Relaxed structures from a DFT study of these cases:
- the reaction Mg(THF)* + THF(g) → Mg(THF)2* at a top Mg atom (originally bonded to 5 F) on MgF2(110)
- the reaction Mg(THF)2* + 2 F* → Mg vacancy + MgF2(THF)2(g) at a top Mg atom (originally bonded to 5 F) on MgF2(110)
- the reaction Mg* + 2 F* → Mg vacancy + MgF2(g) at a top Mg atom (originally bonded to 5 F) on MgF2(110)
- the reaction Mg* + 2 F* + 2 THF(g) → Mg vacancy + MgF2(THF)2(g) at a top Mg atom (originally bonded to 5 F) on MgF2(110)
- the vacancy left by removing a top Mg atom (originally bonded to 5 F) and 2 F on MgF2(110)
- the etch reaction MgF2(s) + 2 THF(g) → MgF2(THF)2(g) of bulk MgF2 (P42/mnm)
- a top Mg atom (originally bonded to 5 F) carrying 1 THF on MgF2(110)
- a top Mg atom (originally bonded to 5 F) carrying 2 THF on MgF2(110)

They can include metastable forms and reference structures, such as a clean host or a free molecule. Learned potentials proposed many of the starting structures, and made any amorphous part.

A slab (C8F96H16Mg48O2), relaxed in r2SCAN+rVV10 with the first 40 atoms held:
170
Lattice="13.0206 0 0 6.5103 12.1487 0 0 0 30" pbc="T T F"
F 0.002 -0.001 6
F 6.512 -0.001 6
F 6.512 3.036 6
F 13.023 3.036 6
F 6.512 6.074 6
F 13.022 6.073 6
F 6.512 9.111 6
F 13.022 9.111 6
Mg 6.51 1.518 7.135
Mg 13.02 1.518 7.135
Mg 6.51 4.555 7.135
Mg 13.02 4.555 7.135
Mg 6.51 7.592 7.135
Mg 13.02 7.592 7.135
Mg 6.51 10.629 7.135
Mg 13.02 10.629 7.135
F 2.028 1.517 7.167
F 4.482 1.518 7.162
F 8.538 1.517 7.167
F 10.992 1.518 7.162
F 4.481 4.555 7.162
F 8.538 4.554 7.167
F 10.992 4.554 7.162
F 15.048 4.555 7.167
F 4.481 7.592 7.163
F 8.538 7.591 7.167
F 10.992 7.591 7.162
F 15.048 7.592 7.167
F 8.538 10.629 7.167
F 10.992 10.629 7.162
F 15.048 10.629 7.167
F 17.503 10.629 7.162
Mg 3.255 -0.001 7.346
Mg 9.765 -0.001 7.346
Mg 3.255 3.036 7.346
Mg 9.765 3.036 7.346
Mg 3.255 6.074 7.346
Mg 9.765 6.073 7.346
Mg 9.765 9.11 7.346
Mg 16.275 9.111 7.346
F -0.001 -0.001 8.545
F 6.507 3.037 8.548
F 13.019 3.037 8.546
F 6.511 6.072 8.547
F 13.02 6.072 8.547
F 6.507 9.112 8.546
F 13.018 9.112 8.545
F 13.018 12.147 8.547
F 3.254 0.016 9.289
F 3.256 3.015 9.288
F 9.767 3.04 9.253
F 3.257 6.046 9.257
F 9.765 6.077 9.252
F 9.766 9.136 9.26
F 16.276 9.11 9.25
F 16.275 12.146 9.254
Mg 0.001 -0.001 10.517
Mg 6.507 0 10.52
F 7.811 1.519 10.518
Mg 9.765 1.519 10.52
F 11.719 1.519 10.518
Mg 6.508 3.036 10.522
Mg 13.022 3.038 10.519
F 5.218 4.557 10.549
F 7.811 4.558 10.524
Mg 9.766 4.561 10.52
F 11.721 4.562 10.524
F 14.316 4.555 10.545
Mg 6.512 6.075 10.525
Mg 13.024 6.075 10.526
F 5.213 7.588 10.518
F 7.809 7.596 10.521
Mg 9.766 7.603 10.506
F 11.722 7.59 10.519
F 14.318 7.594 10.518
Mg 16.276 7.581 10.501
Mg 6.507 9.109 10.523
Mg 13.016 9.109 10.521
F 7.802 10.625 10.546
F 11.725 10.629 10.545
F 14.319 10.623 10.526
Mg 16.274 10.625 10.521
F 18.229 10.627 10.522
F 1.292 1.518 10.556
Mg 3.254 1.513 10.639
F 5.216 1.518 10.558
Mg 3.257 4.523 10.574
Mg 9.763 10.658 10.577
F 9.77 3.044 11.79
F 9.76 6.085 11.793
F 16.27 6.095 11.783
F 9.775 9.09 11.792
F 16.286 9.097 11.786
F 16.273 12.146 11.791
F 3.258 3.042 11.898
F 9.756 12.132 11.906
F 6.551 3.042 12.503
F 12.979 3.05 12.498
F 6.548 6.094 12.514
F 13.005 6.095 12.516
F 6.473 9.092 12.513
F 13.03 9.088 12.509
F 13.052 12.143 12.495
F 19.491 12.141 12.492
Mg 9.781 3.047 13.694
Mg 3.251 6.063 13.678
Mg 9.76 6.087 13.697
Mg 9.781 9.12 13.688
Mg 16.287 9.096 13.688
Mg 16.252 12.147 13.695
F 4.516 4.589 13.803
F 8.5 10.575 13.829
F 1.984 1.536 13.897
F 4.517 1.476 13.909
Mg 6.513 1.526 13.881
F 8.544 1.545 13.876
F 10.981 1.508 13.876
Mg 13.007 1.522 13.858
Mg 3.275 3.031 13.919
Mg 6.518 4.561 13.885
F 8.544 4.562 13.906
F 10.991 4.579 13.883
Mg 13.02 4.57 13.891
F 15.022 4.589 13.856
F 4.486 7.581 13.914
Mg 6.512 7.593 13.932
F 8.541 7.604 13.924
F 10.996 7.593 13.921
Mg 13.025 7.593 13.938
F 15.051 7.59 13.911
Mg 6.493 10.627 13.878
F 11.024 10.602 13.883
Mg 13.036 10.616 13.868
F 15.055 10.599 13.853
F 17.492 10.628 13.901
Mg 9.731 12.137 13.941
F 12.979 0.009 15.027
F 12.917 3.04 15.033
F 13.199 12.141 15.015
F 6.506 3.044 15.053
F 6.511 6.062 15.074
F 13.024 6.066 15.081
F 6.501 9.127 15.073
F 13.026 9.128 15.072
O 3.296 3.254 16.003
O 9.669 11.904 16.037
H 3.726 5.291 16.142
H 11.73 11.926 16.212
H 14.384 2.574 16.325
H 8.229 10.422 16.267
H 5.078 4.191 16.495
C 4.012 4.352 16.638
C 8.595 11.284 16.824
C 2.254 2.777 16.912
H 7.779 11.998 16.908
C 10.864 11.972 16.863
H 10.967 9.878 17.31
H 4.359 0.783 17.395
H 2.618 1.861 17.382
H 14.477 4.679 17.517
C 10.717 10.813 17.819
C 2.091 3.888 17.925
C 3.533 4.369 18.075
C 9.228 10.891 18.153
H 3.624 5.36 18.52
H 8.814 9.956 18.53
H 4.112 3.665 18.678
H 11.362 10.909 18.692
H 14.673 3.531 18.856
H 9.057 11.665 18.906

A slab (C8F96H16Mg48O2), relaxed in r2SCAN+rVV10 with the first 40 atoms held:
170
Lattice="13.0206 0 0 6.5103 12.1487 0 0 0 30" pbc="T T F"
F 0.002 -0.001 6
F 6.512 -0.001 6
F 6.512 3.036 6
F 13.023 3.036 6
F 6.512 6.074 6
F 13.022 6.073 6
F 6.512 9.111 6
F 13.022 9.111 6
Mg 6.51 1.518 7.135
Mg 13.02 1.518 7.135
Mg 6.51 4.555 7.135
Mg 13.02 4.555 7.135
Mg 6.51 7.592 7.135
Mg 13.02 7.592 7.135
Mg 6.51 10.629 7.135
Mg 13.02 10.629 7.135
F 2.028 1.517 7.167
F 4.482 1.518 7.162
F 8.538 1.517 7.167
F 10.992 1.518 7.162
F 4.481 4.555 7.162
F 8.538 4.554 7.167
F 10.992 4.554 7.162
F 15.048 4.555 7.167
F 4.481 7.592 7.163
F 8.538 7.591 7.167
F 10.992 7.591 7.162
F 15.048 7.592 7.167
F 8.538 10.629 7.167
F 10.992 10.629 7.162
F 15.048 10.629 7.167
F 17.503 10.629 7.162
Mg 3.255 -0.001 7.346
Mg 9.765 -0.001 7.346
Mg 3.255 3.036 7.346
Mg 9.765 3.036 7.346
Mg 3.255 6.074 7.346
Mg 9.765 6.073 7.346
Mg 9.765 9.11 7.346
Mg 16.275 9.111 7.346
F 6.506 0 8.547
F 13.015 0 8.548
F 6.507 3.036 8.548
F 13.017 3.035 8.549
F 6.506 6.074 8.547
F 13.017 6.074 8.548
F 6.507 9.108 8.546
F 13.017 9.109 8.547
F 3.261 0.023 9.255
F 9.772 0 9.253
F 9.771 3.033 9.255
F 3.262 3.054 9.283
F 3.262 6.061 9.284
F 9.772 6.074 9.255
F 9.771 9.106 9.25
F 16.283 9.089 9.259
F 1.294 1.517 10.542
F 7.813 1.512 10.518
Mg 9.767 1.514 10.524
F 11.722 1.516 10.534
Mg 6.513 3.036 10.523
Mg 13.025 3.037 10.527
F 7.815 4.555 10.51
Mg 9.768 4.552 10.522
F 11.721 4.554 10.526
F 14.316 4.555 10.546
Mg 6.513 6.072 10.52
Mg 13.026 6.072 10.524
F 7.813 7.593 10.518
Mg 9.768 7.591 10.524
F 11.723 7.595 10.535
F 14.318 7.594 10.539
Mg 6.514 9.112 10.522
Mg 13.025 9.112 10.524
F 7.809 10.63 10.51
Mg 9.766 10.633 10.498
F 11.725 10.628 10.525
F 14.321 10.63 10.51
Mg 16.278 10.624 10.506
F 18.235 10.627 10.527
Mg 6.512 12.147 10.528
Mg 13.022 12.146 10.526
Mg 3.256 1.545 10.572
F 5.219 1.517 10.556
Mg 3.257 4.559 10.622
F 5.221 4.555 10.562
F 5.22 7.593 10.555
Mg 16.278 7.57 10.573
F 9.757 3.031 11.8
F 9.763 6.07 11.799
F 9.755 9.117 11.788
F 16.266 9.139 11.789
F 9.757 12.117 11.773
F 16.276 12.141 11.797
F 3.244 3.037 11.879
F 16.273 6.087 11.889
F 6.583 3.034 12.502
F 12.988 3.032 12.511
F 6.574 6.074 12.501
F 13.001 6.073 12.501
F 6.557 9.131 12.51
F 13.017 9.132 12.513
F 13.072 12.122 12.515
F 19.505 12.129 12.519
Mg 3.261 0 13.666
F 4.524 1.475 13.75
Mg 9.761 3.029 13.705
Mg 9.791 6.07 13.704
Mg 9.763 9.116 13.691
Mg 16.275 9.112 13.685
Mg 16.286 12.142 13.702
F 2.006 1.48 13.795
F 4.522 7.643 13.796
Mg 6.513 1.508 13.883
F 8.545 1.503 13.914
F 10.996 1.513 13.91
Mg 13.028 1.515 13.897
Mg 3.258 3.03 13.883
F 4.524 4.547 13.866
F 10.996 4.533 13.888
Mg 13.033 4.546 13.898
Mg 6.519 4.553 13.881
F 8.551 4.561 13.924
F 15.032 4.578 13.919
Mg 3.278 6.088 13.903
Mg 6.53 7.594 13.867
F 8.552 7.587 13.913
F 10.994 7.61 13.866
Mg 13.018 7.598 13.879
F 15.025 7.637 13.862
Mg 6.518 10.629 13.934
F 8.542 10.629 13.916
F 10.997 10.625 13.897
Mg 13.023 10.629 13.939
F 15.054 10.636 13.938
F 17.511 10.628 13.918
F 6.54 3.027 15.048
F 6.503 6.077 15.047
F 12.908 6.078 15.031
F 0.024 0.008 15.081
F 6.476 0.014 15.081
F 13.047 3.026 15.066
F 6.514 9.088 15.068
F 13.02 9.095 15.076
H 3.538 0.627 15.923
O 3.326 2.693 15.951
O 16.327 6.348 16.003
H 5.12 7.297 16.241
H 4.948 3.923 16.343
H 1.908 1.236 16.384
C 2.981 1.39 16.492
H 14.421 6.967 16.541
H 16.699 8.33 16.515
H 14.717 5.228 16.634
C 4.125 7.333 16.669
C 15.144 6.208 16.84
C 4.191 3.385 16.905
H 5.548 1.768 17.287
H 3.566 4.08 17.467
C 4.73 2.288 17.792
C 3.505 1.383 17.916
C 4.05 6.932 18.128
H 3.737 0.373 18.254
H 4.77 6.132 18.313
C 15.626 6.424 18.282
H 2.767 1.818 18.594
H 5.086 2.669 18.749
H 14.995 7.162 18.777
H 4.286 7.761 18.794
H 15.583 5.509 18.874

A slab (C8F96H16Mg48O2), relaxed in r2SCAN+rVV10 with the first 40 atoms held:
170
Lattice="13.0206 0 0 6.5103 12.1487 0 0 0 30" pbc="T T F"
F 0.002 -0.001 6
F 6.512 -0.001 6
F 6.512 3.036 6
F 13.023 3.036 6
F 6.512 6.074 6
F 13.022 6.073 6
F 6.512 9.111 6
F 13.022 9.111 6
Mg 6.51 1.518 7.135
Mg 13.02 1.518 7.135
Mg 6.51 4.555 7.135
Mg 13.02 4.555 7.135
Mg 6.51 7.592 7.135
Mg 13.02 7.592 7.135
Mg 6.51 10.629 7.135
Mg 13.02 10.629 7.135
F 2.028 1.517 7.167
F 4.482 1.518 7.162
F 8.538 1.517 7.167
F 10.992 1.518 7.162
F 4.481 4.555 7.162
F 8.538 4.554 7.167
F 10.992 4.554 7.162
F 15.048 4.555 7.167
F 4.481 7.592 7.163
F 8.538 7.591 7.167
F 10.992 7.591 7.162
F 15.048 7.592 7.167
F 8.538 10.629 7.167
F 10.992 10.629 7.162
F 15.048 10.629 7.167
F 17.503 10.629 7.162
Mg 3.255 -0.001 7.346
Mg 9.765 -0.001 7.346
Mg 3.255 3.036 7.346
Mg 9.765 3.036 7.346
Mg 3.255 6.074 7.346
Mg 9.765 6.073 7.346
Mg 9.765 9.11 7.346
Mg 16.275 9.111 7.346
F 6.516 3.036 8.549
F 13.009 6.078 8.547
F 13.018 9.111 8.55
F 13.026 12.143 8.547
F 13.01 3.037 8.55
F 6.516 6.079 8.551
F 6.508 9.11 8.555
F 19.52 12.143 8.551
F 3.258 0.029 9.268
F 3.257 3.037 9.262
F 9.767 3.036 9.254
F 3.256 6.045 9.27
F 9.767 6.081 9.254
F 9.765 9.123 9.256
F 16.281 9.097 9.257
F 16.279 12.14 9.254
Mg 0.005 0.001 10.532
Mg 6.508 0.001 10.522
F 1.292 1.51 10.528
F 5.22 1.51 10.536
F 7.809 1.518 10.539
Mg 9.766 1.513 10.522
F 11.723 1.515 10.547
Mg 6.497 3.039 10.527
Mg 13.036 3.035 10.53
F 5.218 4.564 10.533
F 7.808 4.56 10.542
Mg 9.765 4.56 10.523
F 11.723 4.555 10.545
F 14.311 4.564 10.53
Mg 6.505 6.073 10.531
Mg 13.023 6.074 10.52
F 5.214 7.594 10.542
F 7.807 7.593 10.548
Mg 9.765 7.609 10.52
F 11.723 7.598 10.539
F 14.319 7.594 10.532
Mg 16.277 7.564 10.522
Mg 6.511 9.11 10.54
Mg 13.022 9.112 10.527
F 7.806 10.627 10.537
F 11.723 10.629 10.537
F 14.32 10.626 10.535
Mg 16.278 10.613 10.521
Mg 9.764 10.656 10.517
Mg 3.257 1.569 10.603
Mg 3.253 4.505 10.603
F 18.235 10.628 10.552
F 3.238 0 11.817
F 9.762 3.036 11.784
F 3.265 6.069 11.825
F 9.766 6.096 11.782
F 9.761 9.134 11.799
F 16.275 9.088 11.801
F 16.278 12.127 11.784
F 3.249 3.038 11.864
F 0.039 0.003 12.537
F 13.047 3.024 12.516
F 6.494 3.051 12.511
F 6.474 6.075 12.535
F 13.048 6.083 12.51
F 6.513 9.109 12.538
F 13.028 9.115 12.52
F 13.008 12.141 12.514
Mg 3.248 0.06 13.707
Mg 9.759 3.038 13.685
Mg 3.259 6.004 13.719
Mg 9.779 6.101 13.681
Mg 9.761 9.149 13.702
Mg 16.277 9.071 13.705
Mg 16.28 12.123 13.682
F 8.55 1.487 13.831
F 8.554 4.593 13.844
F 10.986 4.575 13.826
Mg 6.516 1.528 13.879
F 10.982 1.497 13.853
Mg 13.013 1.521 13.918
Mg 6.525 4.555 13.907
Mg 13.017 4.556 13.874
F 4.482 7.554 13.94
Mg 6.512 7.588 13.946
F 8.542 7.616 13.905
F 10.992 7.631 13.88
Mg 13.02 7.6 13.916
F 15.05 7.553 13.934
Mg 6.508 10.632 13.946
Mg 13.026 10.633 13.917
F 15.054 10.6 13.894
F 17.503 10.6 13.895
F 8.536 10.663 13.938
F 10.991 10.666 13.93
F 4.497 1.513 14.004
F 15.037 4.552 14.059
F 2.026 1.511 14.178
F 4.486 4.543 14.167
Mg 3.258 3.023 14.703
F 6.79 3.037 15.026
F 12.786 3.054 15.037
F 6.583 0.012 15.061
F 12.944 0.009 15.094
F 6.566 6.06 15.097
F 12.922 6.073 15.051
F 6.51 9.11 15.093
F 13.021 9.117 15.073
O 4.566 2.688 16.408
H 4.935 0.668 16.45
O 2.038 3.286 16.498
H 5.148 4.651 16.566
H 13.53 4.666 16.699
H 13.479 2.023 16.918
H 15.175 5.302 16.861
H 2.072 1.292 16.997
C 4.905 1.504 17.147
H 7.047 1.49 17.089
C 14.517 4.469 17.114
C 1.489 2.181 17.239
C 4.986 3.798 17.222
H 7.135 3.778 17.468
C 6.26 1.804 17.77
H 4.142 1.334 17.918
C 6.258 3.338 17.938
H 4.185 4.024 17.937
C 14.453 4.158 18.615
H 6.385 1.277 18.716
C 1.578 2.622 18.694
H 6.237 3.639 18.986
H 13.507 4.5 19.032
H 2.545 2.352 19.122
H 15.253 4.654 19.165
H 13.823 2.156 19.301

A molecule (C8F2H16MgO2), relaxed in r2SCAN+rVV10:
29
C8F2H16MgO2
Mg -0.166 -0.353 0.595
F 0.37 0.559 2.053
F -0.997 -1.88 0.131
O -1.363 1.032 -0.291
C -1.682 2.24 0.441
C -3.12 2.023 0.86
C -3.726 1.379 -0.393
C -2.558 0.592 -1.003
H -0.966 2.306 1.258
H -1.579 3.096 -0.235
H -3.621 2.947 1.146
H -3.15 1.335 1.707
H -4.069 2.15 -1.084
H -4.572 0.733 -0.163
H -2.619 -0.486 -0.854
H -2.419 0.809 -2.064
O 1.607 -0.562 -0.382
C 1.881 -1.798 -1.103
C 3.151 -2.385 -0.468
C 3.418 -1.478 0.742
C 2.82 -0.16 0.298
H 2.024 -1.549 -2.157
H 0.993 -2.417 -0.986
H 3.014 -3.426 -0.181
H 3.985 -2.337 -1.169
H 2.882 -1.835 1.624
H 4.476 -1.401 0.988
H 3.466 0.362 -0.418
H 2.519 0.504 1.105

A molecule (C8F2H16MgO2), relaxed in r2SCAN+rVV10:
29
C8F2H16MgO2
Mg -0.001 0.584 0.618
F -1.029 0.058 2
F 1.04 1.955 0.097
O -1.351 0.516 -0.901
C -2.742 0.247 -0.591
C -3.438 1.548 -0.928
C -2.716 1.964 -2.212
C -1.279 1.502 -1.977
H -2.775 -0.043 0.458
H -3.089 -0.574 -1.227
H -4.513 1.427 -1.063
H -3.267 2.274 -0.13
H -3.152 1.446 -3.069
H -2.77 3.035 -2.403
H -0.84 1.016 -2.85
H -0.61 2.289 -1.629
O 1.308 -0.969 0.509
C 2.689 -0.711 0.108
C 3.558 -1.5 1.086
C 2.616 -1.767 2.263
C 1.293 -1.972 1.558
H 2.807 -1.038 -0.926
H 2.829 0.368 0.163
H 3.876 -2.446 0.643
H 4.45 -0.945 1.371
H 2.553 -0.895 2.918
H 2.913 -2.629 2.859
H 0.407 -1.778 2.16
H 1.232 -2.962 1.094
